formula	symmetry	functional	remark	result
monoclinic La3Fe2Al3	C2/m	r²SCAN	-	mean spins with what they induce (Fe) 1.83 μB
monoclinic Zn2MnPd2O8	C2/m	r²SCAN	-	mean spins with what they induce (Mn) 3 μB
trigonal CaHfIrO6	P-31c	r²SCAN	-	mean spins with what they induce (Ir) 2.86 μB
tetragonal BaFeRuP2	I-4m2	r²SCAN	With all its spins parallel, the crystal lies 129 meV per spin above this order in r2SCAN, which is far less than in the model. So its spins don't follow the model, and none of these values can be relied on	mean spins with what they induce (Fe) 1.76 μB
Ba2NiUO6	Fm-3m	r2SCAN+U	-	mean spins with what they induce (Ni) 2 μB
rhombohedral MnSn3Br8	R-3m	r2SCAN+U+rVV10	-	mean spins with what they induce (Mn) 5 μB
Y2CuO4	Cmce	r²SCAN	-	mean spins with what they induce (Cu) 0.64 μB
cubic Ba2TmRuO6	Fm-3m	r²SCAN	-	mean spins with what they induce (Ru) 2.89 μB